DFT results

crystal; system; method; calculated direct band gap [eV]; measured
BiKS₂; slab model of the (11-20) surface, t ≈ 10 Å, outermost K atoms replaced with Rb; HSE06@PBE; 1.865; -
R8 Si; -; hybrid DFT (HSE06); 1.210; Si (Fd-3m): smallest direct gap = 3.48 eV